Simulation summary

Formula & Space group & Method & Volume [Å³/atom] \\
\hline
Mg$_{3}$CuAg$_{2}$ & P4/mmm, #123 & PBEsol & 16.8 \\